Task: estimate the DFT-PBEsol result for indium-site tin in corundum-type indium sesquioxide (substitution level 1/12).
Answer: lattice constant a 5.536 Å, lattice constant c 14.57 Å, mean distance from the doped site to its 6 nearest neighbours 2.131 Å and change in volume per atom 0.799 %

Task: estimate the MACE-MPA-0 (machine-learned potential) result for P substituting for Se (site 1 of 4) in NbW2MoSe8 (Pmm2) (1 in 16) (remark: doubtful: it includes the strain energy of another functional's geometry).
Answer: substitution energy 1.0 eV

Q: What does DFT-PBEsol give for P substituting for N (site 3 of 3) in Ti6CN5 (P2/m) (10% P)?
A: The lattice constant a is 5.252 Å, the lattice constant b is 3.034 Å, the lattice constant c is 7.414 Å, the mean distance from the doped site to its 6 nearest neighbours is 2.293 Å and the change in volume per atom is 4.873 %.

Q: What does DFT (LDA) give for Fe1 Ru2 V1 (Fm-3m, #225)?
A: The density of states within about 0.4 eV of the Fermi level is 1.014 states/eV per atom, the spin polarisation near the Fermi level is -18.70 % and the largest spin moment on one atom is 2.835 μB.

Experimentally, TiO (cubic, Fm-3m) has a formation enthalpy of -519.7 kJ/mol (298 K).
Q: What does DFT-PBE give for ε-titanium(II) oxide (remark: doubtful: it includes the strain energy of another functional's geometry)?
A: The energy of formation is -2.6 eV/atom.

Q: What does DFT-PBE give for germanium-site aluminum (site 1 of 3) in Ge3 N8 Si2 Sn1 (Pm, #6) (substitution level 1/6)?
A: The lattice constant a is 8.084 Å, the lattice constant b is 3.103 Å, the lattice constant c is 8.167 Å, the mean distance from the doped site to its 4 nearest neighbours is 1.872 Å and the change in volume per atom is 0.344 %.

Q: What does MACE-MPA-0 (machine-learned potential) give for Ge1 Mg2 O6 Si1 (Cm, #8)?
A: The bulk modulus is 141 GPa.

Task: estimate the DFT-PBE result for the Cu1 Zn1(11-20) surface (R-3m, #166) (3.9 Å thick film).
Answer: density of states within about 0.2 eV of the Fermi level 0.449 states/eV per atom

When Au (Fm-3m) is measured, the mean surface energy is 1.37 J/m².
Q: What does DFT-r2SCAN give for the (10-10) surface of hcp Au (P63/mmc) (15.1 Å film) (remark: doubtful: it includes the strain energy of another functional's geometry)?
A: The surface energy is 0.8 J/m2.

Task: estimate the PBE+D3(BJ) result for bromine-site tellurium in bismuth(III) bromide (P-31m, #162) (dopant: Te, 16.7%).
Answer: lattice constant a 7.265 Å, lattice constant c 6.173 Å, mean distance from the doped site to its 2 nearest neighbours 3.020 Å and change in volume per atom -0.606 %

Task: estimate the DFT-PBE result for a sheet of InAlSe2 (remark: doubtful).
Answer: mean electron mass 0.56 m_e

Q: What does HSE06@PBE give for the (100) surface of SnSiO4 (I-4) (10.5 Å film)?
A: The calculated smallest direct gap is 4.338 eV.